## W2MoS5Se, sheet
DFT (PBEsol) results
remark: doubtful
IP: 5.86 eV

## CsCl-type LaHg (Pm-3m), +3% biaxial strain in the (001) plane
r2SCAN meta-GGA results
electronic DOS in a window of about ±0.2 eV centered on the Fermi energy: 1.317 states/eV per atom
⟨vF⟩: 3.433 10⁵ m/s
mean in-plane normal stress in the tension-positive convention: 1.148 GPa

## ordered Cd₀.₅Zn₀.₅O (P-6m2, No. 187)
DFT (PBEsol) results
remark: doubtful: it includes the strain energy of another functional's geometry
formation energy from the elements: -1.09 eV per atom

## Se (selenium) (C2/m, No. 12)
DFT (PBEsol) results
theoretical density: 5.992 g/cc
avg. NN distance rNN: 2.663 Å
a-axis length: 6.725 Å
b-axis length: 3.801 Å
c: 5.138 Å
angle between the a and c axes of the conventional cell: 91.16 °
observed: Se (α, blue, hexagonal, P3121): density = 4.79 g/cm³ (293 K)